Task: estimate the scalar-relativistic r2SCAN result for the chromium–manganese neutral-atom pair in isolation (lowest potential curve found, separated-atom asymptote set to zero) (remark: not checked against measurements).
Answer: energy relative to the separated atoms at R = 1.1 Å 27.42 eV, energy relative to the separated atoms at R = 1.2 Å 14.34 eV, energy relative to the separated atoms at R = 1.3 Å 7.200 eV, energy relative to the separated atoms at R = 1.4 Å 3.656 eV, energy relative to the separated atoms at R = 1.5 Å 2.037 eV and energy relative to the separated atoms at R = 1.6 Å 1.341 eV

Q: What does scalar-relativistic ωB97M-V give for an isolated pair of neutral Ge and W atoms (lowest electronic state found, relative to the separate atoms) (remark: not checked against measurements)?
A: The energy relative to the separated atoms at R = 0.8 Å is 469.7 eV and the energy relative to the separated atoms at R = 0.9 Å is 285.5 eV.

Q: What does scalar-relativistic ωB97M-V give for the carbon–krypton neutral-atom pair in isolation (lowest potential curve found, separated-atom asymptote set to zero) (remark: not checked against measurements)?
A: The energy relative to the separated atoms at R = 0.4 Å is 910.9 eV, the energy relative to the separated atoms at R = 0.45 Å is 659.4 eV, the energy relative to the separated atoms at R = 0.5 Å is 489.4 eV, the energy relative to the separated atoms at R = 0.6 Å is 288.9 eV, the energy relative to the separated atoms at R = 0.7 Å is 181.0 eV and the energy relative to the separated atoms at R = 0.8 Å is 114.8 eV.

Task: estimate the scalar-relativistic LDA result for an isolated pair of neutral S and Mn atoms (lowest electronic state found, relative to the separate atoms) (remark: not checked against measurements).
Answer: energy relative to the separated atoms at R = 0.5 Å 805.2 eV, energy relative to the separated atoms at R = 0.6 Å 469.0 eV, energy relative to the separated atoms at R = 0.7 Å 279.7 eV, energy relative to the separated atoms at R = 0.8 Å 161.5 eV, energy relative to the separated atoms at R = 0.9 Å 93.83 eV and energy relative to the separated atoms at R = 1 Å 56.77 eV

Q: What does scalar-relativistic Hartree-Fock give for an isolated pair of neutral Ga and Se atoms (lowest electronic state found, relative to the separate atoms) (remark: not checked against measurements)?
A: The energy relative to the separated atoms at R = 1.2 Å is 44.80 eV, the energy relative to the separated atoms at R = 1.3 Å is 28.65 eV, the energy relative to the separated atoms at R = 1.4 Å is 17.89 eV, the energy relative to the separated atoms at R = 1.5 Å is 10.66 eV, the energy relative to the separated atoms at R = 1.6 Å is 5.821 eV and the energy relative to the separated atoms at R = 1.8 Å is 0.624 eV.

Task: estimate the scalar-relativistic LDA result for the nitrogen–germanium neutral-atom pair in isolation (lowest potential curve found, separated-atom asymptote set to zero) (remark: not checked against measurements).
Answer: energy relative to the separated atoms at R = 0.125 Å 10624.4 eV, energy relative to the separated atoms at R = 0.15 Å 7646.8 eV, energy relative to the separated atoms at R = 0.2 Å 4342.3 eV, energy relative to the separated atoms at R = 0.25 Å 2726.2 eV, energy relative to the separated atoms at R = 0.3 Å 1845.9 eV and energy relative to the separated atoms at R = 0.35 Å 1277.1 eV

Task: estimate the scalar-relativistic ωB97M-V result for the scandium–ruthenium neutral-atom pair in isolation (lowest potential curve found, separated-atom asymptote set to zero) (remark: not checked against measurements).
Answer: energy relative to the separated atoms at R = 1.2 Å 34.15 eV, energy relative to the separated atoms at R = 1.3 Å 18.19 eV, energy relative to the separated atoms at R = 1.4 Å 8.429 eV, energy relative to the separated atoms at R = 1.5 Å 2.720 eV, energy relative to the separated atoms at R = 1.6 Å -0.399 eV and energy relative to the separated atoms at R = 1.8 Å -2.547 eV

Task: estimate the scalar-relativistic CCSD(T) result for an isolated pair of neutral Zr and Pd atoms (lowest electronic state found, relative to the separate atoms) (remark: not checked against measurements; less sure, as one determinant describes the pair poorly).
Answer: energy relative to the separated atoms at R = 2.2 Å -2.875 eV

Q: What does scalar-relativistic CCSD(T) give for the xenon–mercury neutral-atom pair in isolation (lowest potential curve found, separated-atom asymptote set to zero) (remark: not checked against measurements)?
A: The energy relative to the separated atoms at R = 3 Å is 0.454 eV, the energy relative to the separated atoms at R = 3.25 Å is 0.191 eV, the energy relative to the separated atoms at R = 3.5 Å is 0.065 eV and the energy relative to the separated atoms at R = 3.75 Å is 0.008 eV.

Task: estimate the scalar-relativistic LDA result for the helium–zirconium neutral-atom pair in isolation (lowest potential curve found, separated-atom asymptote set to zero) (remark: not checked against measurements).
Answer: energy relative to the separated atoms at R = 0.7 Å 74.17 eV, energy relative to the separated atoms at R = 0.8 Å 46.87 eV, energy relative to the separated atoms at R = 0.9 Å 30.28 eV, energy relative to the separated atoms at R = 1 Å 19.63 eV, energy relative to the separated atoms at R = 1.1 Å 12.58 eV and energy relative to the separated atoms at R = 1.2 Å 7.902 eV

Q: What does scalar-relativistic MP2 give for an isolated pair of neutral F and Pt atoms (lowest electronic state found, relative to the separate atoms) (remark: not checked against measurements; lacks spin-orbit coupling, which matters here)?
A: The energy relative to the separated atoms at R = 1.4 Å is 3.320 eV, the energy relative to the separated atoms at R = 1.5 Å is -0.265 eV and the energy relative to the separated atoms at R = 1.6 Å is -2.186 eV.

Q: What does scalar-relativistic ωB97M-V give for the barium–tantalum neutral-atom pair in isolation (lowest potential curve found, separated-atom asymptote set to zero) (remark: not checked against measurements; lacks spin-orbit coupling, which matters here)?
A: The energy relative to the separated atoms at R = 2 Å is 4.093 eV, the energy relative to the separated atoms at R = 2.2 Å is 1.322 eV, the energy relative to the separated atoms at R = 2.4 Å is 0.132 eV and the energy relative to the separated atoms at R = 2.6 Å is -0.400 eV.

Task: estimate the scalar-relativistic r2SCAN result for the yttrium–hafnium neutral-atom pair in isolation (lowest potential curve found, separated-atom asymptote set to zero) (remark: not checked against measurements).
Answer: energy relative to the separated atoms at R = 0.8 Å 574.2 eV, energy relative to the separated atoms at R = 0.9 Å 352.5 eV and energy relative to the separated atoms at R = 1 Å 219.9 eV

Task: estimate the scalar-relativistic ωB97M-V result for an isolated pair of neutral Mo and Cd atoms (lowest electronic state found, relative to the separate atoms) (remark: not checked against measurements).
Answer: energy relative to the separated atoms at R = 1.4 Å 43.90 eV, energy relative to the separated atoms at R = 1.5 Å 30.49 eV, energy relative to the separated atoms at R = 1.6 Å 21.07 eV, energy relative to the separated atoms at R = 1.8 Å 10.12 eV, energy relative to the separated atoms at R = 2 Å 4.647 eV and energy relative to the separated atoms at R = 2.2 Å 1.922 eV

Task: estimate the scalar-relativistic Hartree-Fock result for the titanium–cesium neutral-atom pair in isolation (lowest potential curve found, separated-atom asymptote set to zero) (remark: not checked against measurements).
Answer: energy relative to the separated atoms at R = 0.7 Å 657.4 eV, energy relative to the separated atoms at R = 0.8 Å 423.9 eV, energy relative to the separated atoms at R = 0.9 Å 286.0 eV, energy relative to the separated atoms at R = 1 Å 194.5 eV, energy relative to the separated atoms at R = 1.1 Å 131.7 eV and energy relative to the separated atoms at R = 1.2 Å 90.20 eV

Q: What does scalar-relativistic r2SCAN give for the sodium–gold neutral-atom pair in isolation (lowest potential curve found, separated-atom asymptote set to zero) (remark: not checked against measurements)?
A: The energy relative to the separated atoms at R = 2 Å is -0.997 eV and the energy relative to the separated atoms at R = 2.2 Å is -2.080 eV.